DFT results

Compound & Symmetry & Method & Result \\
\hline
monoclinic HB3O5 & P21/c & GW (G0W0 from r2SCAN) & calculated band gap 10.5 eV \\
rhombohedral SiB4CP4 & R3m & DFT-PBE & bulk modulus 170 GPa \\
triclinic Na4Co3Ti2O10 & P-1 & r2SCAN+U & volume 10 Å³/atom \\
monoclinic HfOsPtSi & C2/m & DFT-r2SCAN & density 15.75 g/cm³; energy above competing phases 55 meV/atom; cohesive energy 7.05 eV/atom; states at Fermi level 0.60 per eV per atom \\
rhombohedral CaHgO2 & R-3m & HSEsol & volume 17 Å³/atom \\
orthorhombic YPb2 & Cmcm & DFT-r2SCAN & calculated band gap 0.0 eV \\
orthorhombic SrCrSb & Pnma & DFT-r2SCAN & largest atomic moment 4.02 μB; magnetisation 0.00 T; lead of parallel spins over the best other order -108 meV per magnetic atom \\
monoclinic Na2Ca3V2F12 & Cm & r2SCAN+U & volume 14 Å³/atom \\
monoclinic KOs2O6 & C2/m & DFT-PBE & density 6.27 g/cm³; energy above competing phases 150 meV/atom; cohesive energy 5.12 eV/atom \\
rhombohedral LaSc(BO3)2 & R-3 & DFT-r2SCAN & magnetic moment 0.0 μB/atom \\
monoclinic H3B7O9 & C2 & DFT-PBE & magnetic moment 0.0 μB/atom \\
tetragonal K3AlF6 & I4/m & r2SCAN0 & volume 15 Å³/atom \\